First-principles data

B₂Ir₃La in P6/mmm, #191 / r²SCAN / D_calc 14.70 g/cm^3 / energy above the lowest-energy combination of other phases 41 meV per atom / E_coh 6.99 eV per atom / total DOS at the Fermi energy 0.31 per eV per atom